DFT results

Within r²SCAN+D3(BJ), WAsBr (Pm) is found to have a volume of 21.2 Å³/atom.
Cd3HgTe4 (Cm) was studied in SevenNet-l3i5 (machine-learned potential), where its volume equals 36.6 Å³/atom.